DFT results

With SCAN, we obtain for a sheet of BiSbSeTe2 an ionization energy of 5.3 eV.